[EV93] Ge2SSe, sheet: IP = 3.93 eV
[PBEsol] ordered In0.6Ga0.4P(100) surface (space group No. 5), 13.5 Å thin film: IP = 4.69 eV
[HSE06] HfS2Cl2, iodine-on-chlorine substitution in a sheet, 1/12 substitution: IP = 6.71 eV
[PBEsol+D3(BJ)] imiterite (Ag2HgS2), (010)-oriented surface, 11.8 Å thin film: IP = 5.25 eV
[r2SCAN+SOC] In5N2AsSb2(010) surface (space group No. 8), 4.0 Å thin film: IP = 5.25 eV
[PBEsol] BiSF(11-20) surface (space group No. 186), 8.1 Å thin film: IP = 5.56 eV
[N12] RaAgPoF (space group P4/nmm), (100) surface, 7.0 Å film: IP = 2.87 eV
[PBEsol] LuH2Br, 2D slab: IP = 4.40 eV
[TASK] Li2CaI4 (space group C2/m), (110) surface, 17.3 Å film: IP = 6.91 eV
[LDA] CdHg2SeTe2(100) surface (space group No. 44), 11.3 Å thin film: IP = 5.18 eV
[HSE06] HgZnSeTe(100) surface (space group No. 31), 8.5 Å thin film: IP = 5.78 eV
[optB88-vdW] InGaAl2P4(100) surface (space group No. 121), 13.9 Å thin film: IP = 5.57 eV
[r2SCAN+rVV10] Pb2CdS3(100) surface (space group No. 44), 8.4 Å thin film: IP = 5.00 eV
[PBEsol] barium silicofluoride(11-20) surface (space group No. 166), 14.4 Å thin film: IP = 8.78 eV
[PBEsol] ordered PbSe0.6Te0.4(010) surface (space group No. 71), 12.5 Å thin film: IP = 4.43 eV
[HISS] ReTe2, neutral Te vacancy (site 3 of 4) in a sheet, 36-atom cell (remark: doubtful): IP = 4.94 eV
[HSEsol+SOC] ordered Hf0.75Ti0.25S2 (space group No. 166), 2D slab, 3 layers thick: IP = 6.73 eV
[HSE06] Ta2VO6(010) surface (space group No. 12), 5.6 Å thin film: IP = 3.77 eV
[HSE06] In2GaAs2Sb(100) surface (space group No. 119), 8.6 Å thin film: IP = 4.94 eV
[HSE06] Hf3TiS4Se4, 2D slab: IP = 6.25 eV
[r2SCAN] Ti2Ni2AlBi(110) surface (space group No. 122), 4.1 Å thin film: IP = 4.03 eV
[PBEsol] ordered ZnS0.8Se0.2(100) surface (space group No. 119), 5.7 Å thin film: IP = 5.79 eV
[HSE12s] calcium nitride(100) surface (space group No. 12), 4.9 Å thin film: IP = 2.69 eV
[r2SCAN+rVV10] barium hexafluoronickelate(IV) (space group No. 166), (11-20)-oriented surface, 3.7 Å thin film: IP = 8.69 eV
[mBEEF] Rb2AgCl7 (space group C2/m), (010) surface, 13.7 Å film: IP = 7.38 eV
[PBEsol+D3] AgHg2AlSe4(100) surface (space group No. 121), 9.0 Å thin film: IP = 5.70 eV
[r2SCAN] KICl2 (space group P63/mmc), (11-20) surface, 12.5 Å film: IP = 6.03 eV
[HISS+SOC] SrLaAgSe3(100) surface (space group No. 11), 15.3 Å thin film: IP = 6.07 eV
[PBEsol] ZrSnSe4, 2D slab (remark: doubtful): IP = 5.47 eV
[r2SCAN] SrCaNCl(11-20) surface (space group No. 160), 11.2 Å thin film: IP = 2.73 eV
[SCAN] BeHg5Te6(010) surface (space group No. 8), 13.5 Å thin film: IP = 5.03 eV
[LDA] InSe2 (space group No. 12), 2D slab, 1-layer slab: IP = 5.55 eV